tellurium-doped diamond (Fd-3m, 1.56% of C sites substituted, 2.8×10²¹ cm⁻³), neutral dopant in a 3m configuration, repeated periodically, cell clamped at the dopant-free r2SCAN lattice, SO coupling ignored by HSE06 on r2SCAN geometries (remark: not checked against measurements; another form is close in energy, and other methods may prefer it) => theoretical energy gap between the highest occupied and lowest unoccupied bands of the doped cell on the k-point mesh 0.763 eV
2H-WS2:Ti (P63/mmc, [Ti] = 7.7×10²⁰ cm⁻³, 4.17% of W sites), bulk layered compound, periodic impurities in the neutral charge state, lattice vectors from r2SCAN+rVV10 before doping, SOC off by LAK on r2SCAN+rVV10 geometries (remark: not checked against measurements; its carriers just fill a band of the ordered array, and might be free in a random alloy) => theoretical energy gap between the highest occupied and lowest unoccupied bands of the doped cell on the k-point mesh 0.109 eV